Calculated properties

formula & space group & system & functional & volume per atom [Å³/atom] \\
\hline
AsNO₂F₆ & C2/m & at 1 GPa & optPBE-vdW & 12.3 \\